First-principles data

According to r²SCAN ΔSCF on r²SCAN+rVV10 geometries, a surface Al atom (bonded to F and 3 N; 1.7 Å below the adsorbate-free surface's top heavy atom) beside intact adsorbed BCl3 on AlN(0001) surface with three F atoms per four surface Al atoms (coverage 1.00 per nm²) (remark: its lab check passed, but had no case like this; the slab has an unscreened polarization field; the slab's own field lowers the top's lines by roughly 0.55 eV against the substrate's; a bond of the surface opens) has a ΔBE(Al 2p3/2) vs. the substrate peak of -0.33 eV and a ΔBE_initial(Al 2p3/2) vs. substrate peak of -0.74 eV. At the r²SCAN ΔSCF on r²SCAN+rVV10 geometries level, a surface Al atom (bonded to 3 O, and to C of the adsorbate; 0.1 Å below the adsorbate-free surface's top heavy atom) beside intact adsorbed AlMe3 on bare amorphous Al2O3 (coverage 0.90 per nm²) (remark: its lab check passed, but had no case like this; one small patch, and a learned potential made the glass; at best metastable, as a reacted form is lower) shows a ΔBE(Al 2p3/2) vs. the substrate peak of -0.49 eV, a ΔBE_initial(Al 2p3/2) vs. substrate peak of -0.63 eV and a ΔBE_final(Al 2p3/2) vs. substrate peak of 0.14 eV.